DFT results

Formula & Symmetry & System & Method & Remark & Result \\
\hline
RbI & R3m & - & r2SCAN+D3(BJ)-ATM & - & direction-averaged hole mass mh (harmonic mean) 1.376 m_e \\
C4H8N3O4P & P1 & at 3 GPa & LMBJ & doubtful & direction-averaged hole mass mh (harmonic mean) 4.499 m_e \\
NbTlNa2O4 & I-42m & - & mBJ & - & direction-averaged hole mass mh (harmonic mean) 2.140 m_e \\
strontium oxide & P63/mmc & -1% biaxial strain in the (11-20) plane & GGA-PBEsol & - & direction-averaged hole mass mh (harmonic mean) 0.753 m_e; median optical transition energy 8.272 eV; energy difference ΔE with respect to the unstrained lattice 2.202 meV/atom; mean biaxial stress (tension positive) -1.973 GPa \\
RhHfLiGe & F-43m & - & TASK & - & direction-averaged hole mass mh (harmonic mean) 0.481 m_e \\
carbon ditelluride & Pbcn & - & MGGAC & doubtful & direction-averaged hole mass mh (harmonic mean) 0.526 m_e \\
Cu2SrO2 & I41/amd & -1.5% biaxial strain in the (100) plane & GGA-PBEsol & - & direction-averaged hole mass mh (harmonic mean) 0.626 m_e; energy difference ΔE with respect to the unstrained lattice 4.442 meV/atom \\
ε-bismuth(III) oxide & - & -3.6% biaxial strain in the (001) plane, other dimensions held & r²SCAN & - & direction-averaged hole mass mh (harmonic mean) 0.719 m_e; energy difference ΔE with respect to the unstrained lattice 17.64 meV/atom; mean biaxial stress (tension positive) -4.313 GPa \\
thiourea (CH4N2S) & Pnma & +2.4% uniaxial strain along [001], other dimensions held & rVV10 & - & direction-averaged hole mass mh (harmonic mean) 1.322 m_e; energy difference ΔE with respect to the unstrained lattice 0.491 meV/atom; uniaxial stress σ (positive in tension) 0.579 GPa \\
Zn2Mg5Se3Te4 & R3m & - & DFT-LDA & - & direction-averaged hole mass mh (harmonic mean) 0.382 m_e \\
magnesium cyanamide & R-3m & -0.5% biaxial strain in the (11-20) plane & mBJ & - & direction-averaged hole mass mh (harmonic mean) 1.337 m_e \\
K3AsP2 & C2/c & +0.8% uniaxial strain along [100] & HSE & doubtful & direction-averaged hole mass mh (harmonic mean) 2.282 m_e \\
C6H4N2Se & P21/c & at 1.5 GPa & rVV10 & doubtful: two programs disagree under rVV10 & direction-averaged hole mass mh (harmonic mean) 2.840 m_e \\
InScO3 & P2/m & - & mBJ & doubtful & direction-averaged hole mass mh (harmonic mean) 3.863 m_e \\
HgN6 & P21/c & -1.5% biaxial strain in the (100) plane & rev-vdW-DF2 & - & direction-averaged hole mass mh (harmonic mean) 2.357 m_e; energy difference ΔE with respect to the unstrained lattice 0.454 meV/atom; mean biaxial stress (tension positive) -0.173 GPa \\
C6H14N2Te10 & P-1 & -0.8% uniaxial strain along [100] & rVV10 & - & direction-averaged hole mass mh (harmonic mean) 0.780 m_e; energy difference ΔE with respect to the unstrained lattice 0.071 meV/atom; uniaxial stress σ (positive in tension) -0.139 GPa \\